{"compound": "4H-silicon carbide", "system": "Au-for-Si substitution, 4H polytype, charge -2, spin 1/2, on the hexagonal site of Si, about Cs symmetry, nucleus: Si with 4 C at 1.80 to 1.91 Å, 3.07 Å from the atom with the most spin, mean of 2 alike", "method": "r2SCAN on HSE06 geometries", "remark": "the isotropic part lacks core polarization", "²⁹Si isotropic hf coupling (Axx + Ayy + Azz)/3 [MHz]": -13.7, "anisotropic ²⁹Si hyperfine constant b (A∥ = a + 2b) [MHz]": -0.67}